First-principles data

When the (111) surface of C (Fd-3m) (6.2 Å film, hydrogen-capped) is calculated with PBE, the CBM depth below vacuum is 0.96 eV.

When the (11-20) surface of CuPt-ordered InAlP2 (R3m) (4.0 Å film) is calculated with WC, the CBM depth below vacuum is 3.93 eV.

When NiPtGeSi (Pmc2_1) is calculated with MACE-MPA-0 (machine-learned potential), the enthalpy of formation is -0.48 eV per atom.

We ran PBE+D3(BJ) on ordered Mg0.5Zn0.5Te (P3m1) and found that its computed widest band gap in the vicinity of the Fermi level is 1.430 eV and its computed gap between the highest occupied and lowest unoccupied levels is 1.430 eV.

We ran PBE+D3(BJ) on the P_S defect in zinc-blende ZnS (F-43m) (1 out of 16) (remark: doubtful: it includes the strain energy of another functional's geometry) and found that its substitution energy is 2.67 eV.

We ran PBEsol on ZnF2 (P6_222) and found that its directionally averaged hole effective mass (harmonic mean) is 1.988 m0.

We ran rVV10 on YNaSeS (Cm) (remark: doubtful: it includes the strain energy of another functional's geometry) and found that its enthalpy of formation is -1.88 eV per atom.

We ran PBE on ZnCdSeTe (P3m1) and found that its lattice parameter along the a axis is 4.372 angstrom and its c-axis lattice parameter is 7.168 angstrom.